Q: What does PBE give for hexagonal Ca3Sb (space group P6_3/mmc, no. 194)?
A: The atomic volume is 31.5 A^3/atom.